Q: What does LAK on r2SCAN geometries give for β-Ga2O3 (C2/m) with 4.17% Mo occupancy of the Ga sublattice (N_Mo = 1.6×10²¹ cm⁻³) (periodic supercell, dopant charge state q = 0, site next to 6 O, undoped r2SCAN cell parameters, SOC not included) (remark: not checked against measurements)?
A: The conduction band velocity normalized to the undoped band's at the level one electron per dopant would reach (corrected for the dopant array's band folding) is 0.98, the unfolded conduction-band spectral weight at the Fermi level expected for one electron per dopant is 97 %, the molybdenum admixture in the conduction band at the level reached if each dopant gave one electron is 0.7 % and the contribution of the replaced host atom to the conduction band before doping, at the Fermi level for one electron per dopant is 2.1 %.